Computed values

formula & system & functional & remark & ¹¹⁵In nuclear quadrupole coupling constant (C_Q) [MHz] \\
\hline
amorphous indium-gallium oxide (2:1 In:Ga) & In atom (bonded to 6 O; 3.53 Å from the defect) at an O vacancy holding one H (charge +1; as H on metal; the missing O was bonded to 2 In and 1 Ga; nearest metals Ga at 1.9 Å, In at 2.1 Å, In at 2.7 Å, In at 3.3 Å and In at 3.5 Å) & HSE06 on r2SCAN geometries & such values missed their lab check, which had only other elements; a learned potential made the glass & 107 \\